DFT results

Neutral Pd on the Ag site in hexagonal Pd-Ag compound PdAg₃ (No. 194) (Pd-rich limit, 24-atom supercell) was studied in PBEsol, where its defect formation energy equals 0.00 eV.
Neutral Zn on the vanadium site (7-fold site) in orthorhombic zinc vanadium oxide ZnV₂O₆ (No. 38) (supercell size: 36 atoms, reference: pure elements) was studied in r2SCAN+D3(BJ)-ATM, where its defect formation energy equals 9.59 eV.
Within PET-OMat-S (machine-learned potential), a neutral vacancy on the Mg sublattice in rhombohedral magnesium chromium cobalt sulfide Mg₂CrCo₃S₈ (No. 166) (supercell size: 28 atoms, reference: pure elements) (remark: not the ground state) is found to have a defect formation energy of 2.95 eV.
A neutral La vacancy (site 2 of 3) in SrMg6La5 (C2/m) (24-atom cell, from the pure elements) was studied in PET-OMAD-S (machine-learned potential), where its defect formation energy equals 1.34 eV.
Within r2SCAN, neutral Ga on the Al site (site 1 of 2) in orthorhombic ordered Ga₀.₅Al₀.₅Sb (No. 21) (supercell size: 24 atoms, reference: pure elements) is found to have a defect formation energy of 0.07 eV.
Within HSE06, a neutral As-on-Sb antisite (next to 3 Al and 1 In) in In2Al2AsSb3 (P1) (32-atom cell, from the pure elements) is found to have a defect formation energy of -0.42 eV.
A neutral vacancy on the P sublattice (site 1 of 2) in tetragonal In₃PAsSb (No. 115) (supercell size: 24 atoms, reference: pure elements) was studied in LDA (remark: doubtful: it includes the strain energy of another functional's geometry), where its defect formation energy equals 1.93 eV.
A neutral Ga vacancy (site 3 of 7) in Ga7As4Sb3 (Cm) (28-atom cell, from the pure elements) was studied in PBEsol (remark: doubtful), where its defect formation energy equals 2.44 eV.
Within r2SCAN+D4, a neutral Se vacancy in CdZn2S2Se (R3m) (24-atom cell, from the pure elements) is found to have a defect formation energy of 1.88 eV.
Within HSE06, a neutral vacancy on the Y sublattice (site 2 of 2) in monoclinic yttrium gallium telluride Y₆GaTe₅ (No. 12) (supercell size: 36 atoms, reference: pure elements) (remark: doubtful: it includes the strain energy of another functional's geometry) is found to have a defect formation energy of 1.62 eV.
A neutral vacancy on the Ag sublattice in bromargyrite (AgBr) (Br-rich limit, 32-atom supercell) was studied in optB88-vdW (remark: doubtful: it includes the strain energy of another functional's geometry), where its defect formation energy equals -0.67 eV.
Within r2SCAN, a neutral Ge interstitial in NaInGe (F-43m) (24-atom cell, from the pure elements) is found to have a defect formation energy of 2.28 eV.
Within HSE06, a neutral vacancy on the Ga sublattice in rhombohedral La-Ir-Ga compound La₂Ir₃Ga (No. 166) (supercell size: 24 atoms, reference: pure elements) (remark: doubtful: it includes the strain energy of another functional's geometry) is found to have a defect formation energy of 3.13 eV.
Neutral Pd on the Te site (next to 3 Pd) in trigonal zirconium palladium telluride ZrPdTe₄ (No. 164) (supercell size: 24 atoms, reference: pure elements) was studied in r2SCAN+rVV10, where its defect formation energy equals 1.35 eV.
Neutral H in an interstitial position in monoclinic iridium palladium nickel silicide IrPd₃Ni₄Si₈ (No. 8) (supercell size: 32 atoms, reference: pure elements) was studied in HSE06 (remark: doubtful: it includes the strain energy of another functional's geometry), where its defect formation energy equals 0.87 eV.
Within r2SCAN, a neutral vacancy on the S sublattice (6-fold site) in monoclinic CdNaSbS₃ (No. 15) (supercell size: 24 atoms, reference: pure elements) is found to have a defect formation energy of 2.33 eV.
Within r2SCAN, a neutral vacancy on the Cu sublattice (12-fold site) in tetragonal copper aluminum phosphide Cu₅AlP (No. 123) (supercell size: 28 atoms, reference: pure elements) is found to have a defect formation energy of 0.75 eV.
Neutral Zn on the Ga site in hexagonal Mg-Zn-Ga compound Mg₁₀Zn₃Ga₃ (No. 189) (supercell size: 32 atoms, reference: pure elements) was studied in r2SCAN, where its defect formation energy equals 0.30 eV.
A neutral vacancy on the In sublattice (site 2 of 4) in tetragonal Ca-La-In compound CaLa₂In₉ (No. 123) (supercell size: 24 atoms, reference: pure elements) was studied in MS0 (remark: doubtful: it includes the strain energy of another functional's geometry), where its defect formation energy equals 1.47 eV.
Within r2SCAN, a neutral vacancy on the Sb sublattice (5-fold site) in tetragonal strontium calcium palladium antimonide Sr₂CaPd₄Sb₃ (No. 115) (supercell size: 30 atoms, reference: pure elements) is found to have a defect formation energy of 2.62 eV.
Within PET-OMAD-S (machine-learned potential), neutral B in an interstitial position in hexagonal Ca-Pt-Ga compound CaPtGa (No. 187) (supercell size: 36 atoms, reference: pure elements) is found to have a defect formation energy of 0.62 eV.
Within PET-OMAD-S (machine-learned potential), the neutral vacancy (12-fold site) in cubic V (No. 223) (supercell size: 32 atoms, reference: pure elements) is found to have a defect formation energy of 2.05 eV.
A neutral vacancy on the Se sublattice (next to 3 K, 1 Sr and 2 Th) in monoclinic potassium strontium thorium selenide K₂SrThSe₄ (No. 10) (supercell size: 32 atoms, reference: pure elements) was studied in LDA (remark: doubtful: it includes the strain energy of another functional's geometry), where its defect formation energy equals 4.72 eV.
Neutral interstitial Au in trigonal AuAcAsH (No. 156) (supercell size: 32 atoms, reference: pure elements) was studied in PBEsol, where its defect formation energy equals 2.15 eV.
Within PBEsol, a neutral C vacancy (site 2 of 7) in Hf3Nb3TiC7 (Cm) (42-atom cell, from the pure elements) is found to have a defect formation energy of -0.21 eV.
Neutral Hf on the Sn site in a sheet of hafnium tin selenide Hf₂SnSe₆ (supercell size: 36 atoms, reference: pure elements) was studied in r2SCAN+D3(BJ)-ATM (remark: doubtful: it includes the strain energy of another functional's geometry), where its defect formation energy equals -3.77 eV.
A neutral Pd vacancy in PdAl3 (Pnma) (32-atom cell, Pd-rich) was studied in MACE-MPA-0 (machine-learned potential), where its defect formation energy equals 2.49 eV.
Within LDA, a neutral vacancy on the Si sublattice in tetragonal Sr₅Si₂Bi (No. 140) (supercell size: 32 atoms, reference: pure elements) (remark: doubtful: it includes the strain energy of another functional's geometry) is found to have a defect formation energy of 2.29 eV.
Within LDA, a neutral Y-on-Sc antisite in Y3ScO6 (Cmc21) (40-atom cell, from the pure elements) (remark: doubtful: it includes the strain energy of another functional's geometry) is found to have a defect formation energy of 0.23 eV.
Within MACE-MPA-0 (machine-learned potential), a neutral vacancy on the Zn sublattice in cubic Mn-Co-Pt-Zn compound MnCoPtZn (No. 216) (supercell size: 32 atoms, reference: pure elements) is found to have a defect formation energy of 2.07 eV.
Within PBEsol, neutral P on the Pd site in orthorhombic rubidium palladium phosphide Rb₂PdP₂ (No. 63) (supercell size: 30 atoms, reference: pure elements) is found to have a defect formation energy of 1.93 eV.
A neutral vacancy on the Ba sublattice in tetragonal ordered Ba₀.₂₅Ca₀.₇₅Se (No. 123) (supercell size: 32 atoms, reference: pure elements) was studied in MACE-MPA-0 (machine-learned potential), where its defect formation energy equals 4.51 eV.